First-principles data

Calculations on heavily boron-doped 3C-SiC (F-43m, doping concentration 1.8×10²¹ cm⁻³, 3.7% C-site substitution) (periodic dopants in the neutral charge state, lattice vectors of the r2SCAN-relaxed undoped host, spin-orbit effects omitted) with HSE06 on r²SCAN geometries (remark: not checked against measurements; its carriers are neither clearly free nor bound; the valence band edge is ill-defined) yield a calculated average energy above E_v of the dopant-induced gap band in the majority-spin channel of 0.05 eV, a calculated lower edge of the majority-spin in-gap impurity band relative to the VBM of -0.41 eV, a calculated top of the spin-up (majority) in-gap impurity band, referenced to the valence band top of 0.28 eV, an occupation of the spin-up (majority) impurity band in the bandgap of 100 %, a B character of the majority-spin in-gap impurity band of 17 % and a combined contribution of the sites adjacent to the B dopant to the spin-majority defect band in the gap of 17 %.